DFT results

At the r2SCAN+rVV10 level, EtSH adsorbed on α-cristobalite SiO2(101) with 4.9 F per nm² (coverage 0.61 per nm², intact) shows a slab deformation energy of 0.02 eV, an adsorbate deformation energy of 0.00 eV, an interaction energy (E_int) of the distorted fragments, adsorbate and surface of -0.40 eV and a nonlocal dispersion contribution to the adsorption energy of -0.21 eV. At the LDA on rescaled PBEsol geometries level, the (223) surface plane of titanium nitride (TiN) (Fm-3m, no. 225) (unreconstructed, vicinal to N-ended (111), lowest-energy edge termination in PBEsol at midway chemical potentials, whose least coordinated atom is N with 3 neighbours, with 0.33 fewer N atoms per period than the crystal and its terraces would have) (remark: not checked against measurements) shows a surface energy (chemical potentials midway between the pure elements' limits) of 3.7 J m⁻². At the RPBE//rev-vdW-DF2 level, CH4* dissociation to CH3* + H* on CH3C/Ir(111) with 5.8 CH3C species/nm² (1.03 nm² cell) shows a reverse activation energy relative to the separately adsorbed products of 0.70 eV, an E_a,app (from the gas-phase reactant) of 1.49 eV and a ΔΔE_TS (covered − clean, each vs. gas phase) of 0.49 eV. At the ωB97M-V/SMD//B3LYP-D4 with no outer waters and a literature proton hydration energy level, the aqueous equilibrium HBr ⇌ Br⁻ + H⁺ (remark: this method missed its lab check; the method's mean absolute error on like measurements is 3.0 log units) shows an acidity constant pK_a at 25 °C of -6.2 and a standard Gibbs free energy of reaction at 25 °C of -35.1 kJ mol⁻¹. At the HSE06-D3//r2SCAN+rVV10 level, SiH2(NEt2)2 adsorbed on β-Si3N4(0001) with 6.0 NH2 and 6.0 NH per nm² (coverage 0.67 per nm², intact) (remark: not checked against measurements) shows an adsorption energy, negative when adsorption is favourable of -0.78 eV. According to r2SCAN+rVV10, a surface Ru atom (bonded to 9 Ru, and to O of the adsorbate; 1.1 Å below the adsorbate-free surface's top heavy atom) beside intact adsorbed AlMe2(OiPr) on Ru(0001), with a quarter layer of O in hcp hollows (2×2) (coverage 0.99 per nm²) has a shortest Ru–Ru bond of 2.60 Å, a longest Ru-Ru bond distance of 2.75 Å and a ruthenium–oxygen bond distance to the adsorbate of 2.16 Å. According to ωB97M-V/SMD//B3LYP-D4, the formation of ZrF3(OH) and Zr(OH)4 from H2O and Zr(OH)3(OZrF3) in aqueous solution (undissociated molecules at 1 mol/L in pure water, no explicit solvent) (remark: checked against only a few measurements) has a free energy of reaction ΔG_r (T = 25 °C) of 9.3 kJ mol⁻¹ and an electronic reaction energy ΔE of 39.8 kJ mol⁻¹. At the HSE06 on r2SCAN geometries level, an O atom (bonded to 3 In; 3.27 Å from the defect) at an O vacancy holding one H (charge -1; as H on metal; the missing O was bonded to 3 In and 1 Zn; nearest metals In at 1.7 Å, In at 2.1 Å, In at 2.5 Å, In at 2.7 Å and Zn at 3.7 Å) in amorphous In-Ga-Zn-O (In:Ga:Zn = 3:1:2) (remark: such values missed their lab check; a learned potential made the glass; it may ionize in a larger cell; metals trap two of the electrons, and in HSE06 such forms are almost never as stable as charge +1) shows an electric quadrupole coupling constant C_Q of the O-17 nucleus of 4.50 MHz. At the r2SCAN-D4//ωB97X-D3(BJ) level, gas-phase dissociative attachment (e + Co(CO)2(NO)(PH3) → CO + Co(CO)(NO)(PH3)⁻) (remark: not checked against measurements) shows a thermochemical threshold at 0 K of 0.64 eV. According to HSE06 on r2SCAN geometries, a Zn atom (bonded to 4 O and 1 H; to 4 O without the defect; 2.12 Å from the defect) at interstitial H (charge -1; as H on metal; nearest metals Zn at 1.6 Å, Zn at 1.9 Å, Zn at 2.1 Å, Zn at 2.3 Å and Zn at 3.0 Å) in amorphous In-Ga-Zn oxide (In:Ga:Zn = 2:1:3) (remark: such values missed their lab check; a learned potential made the glass; usually not the lowest form at this charge) has a ⁶⁷Zn NMR quadrupolar coupling parameter C_Q of 32.9 MHz. At the detailed balance with unit sticking on rev-vdW-DF2 level, NH3 on a NiSi(010) surface terminated by both Ni and Si atoms (indexed with b < a < c) (remark: this method missed its lab check on binding energies) shows a base-10 logarithm of the desorption rate constant in s⁻¹ at 200 °C of 5.1, a base-10 logarithm of the desorption rate constant in s⁻¹ at 300 °C of 7.0 and a base-10 logarithm of the desorption rate constant in s⁻¹ at 400 °C of 8.2. At the HSE06-D3(BJ)//r2SCAN+rVV10 level, the reaction [C4H8O]H* + Ru(EtCp)2 → [C4H8O]Ru(EtCp)* + EtCpH (Ru(EtCp)2 = bis(ethylcyclopentadienyl)ruthenium) at a full inhibitor layer of butanal (bound by butanal + H* → C4H9O*; 3.0 per nm²) on hydroxylated m-ZrO2(-111) with 4.5 × 10¹⁴ bridging OH/cm² (1.33 nm² cell) (remark: not checked against measurements) shows a reaction energy from the separated reactants to the adsorbed products of 1.27 eV. According to HSE06 on r2SCAN+rVV10 geometries, rock salt GaN with Y on 41.7% of the cation sites (stress-free, one quasi-random Ga28Y20N48 cell) (remark: this method missed its lab check) has a computed band gap (counting any defect levels) of 2.5 eV. According to r2SCAN ΔSCF on r2SCAN+rVV10 geometries, an Al atom (in C2H6Al; bonded to 2 C, and to 2 O of the surface) of the adsorbed product of the step O-SiMe3* + Al2Me6 → O-Al2Me5* + SiMe4 (earlier: SiMe3(NMe2) binds at O-H and loses NMe2 as HNMe2) on hydroxylated alpha-phase Al2O3 (0001) with 15.3 × 10¹⁴ bridging OH groups per cm² (coverage 0.73 per nm²) (remark: not checked against measurements; the product may have lower forms) has a core-level Al 2p3/2 binding-energy shift (relative to Al bonded to 4 C in gaseous Al2Me6) of -1.57 eV, an initial-state part of the Al 2p3/2 shift (relative to Al bonded to 4 C in gaseous Al2Me6) of -0.87 eV and a final-state (screening) part of the Al 2p3/2 shift (relative to Al bonded to 4 C in gaseous Al2Me6) of -0.70 eV. According to LAK on r2SCAN geometries, an O atom (bonded to 2 In, 1 Ga and 1 Zn; 3.46 Å from the defect) at an O vacancy holding one H (charge -1; as H on metal; the missing O was bonded to 2 In, 1 Ga and 1 Zn; nearest metals In at 1.6 Å, In at 2.0 Å, Zn at 2.2 Å, Ga at 3.3 Å and Ga at 3.4 Å) in am-InGaZnO4 (remark: such values missed their lab check; a learned potential made the glass; metals trap two of the electrons, and in HSE06 such forms are almost never as stable as charge +1) has an electric quadrupole coupling constant C_Q of the O-17 nucleus of -2.21 MHz. According to r2SCAN+rVV10 on rev-vdW-DF2 geometries, an ordered monolayer of the thiol C8H18S (R-SH → RS* + H*, R = octyl, H* on a surface anion) on bare rutile SnO2(110) (3.11 molecules per nm², 2 per cell) (remark: not checked against measurements; sensitive to the slab's thickness) has a grafting energy per molecule from the vapour onto the ungrafted surface (favourable when negative) of -2.64 eV.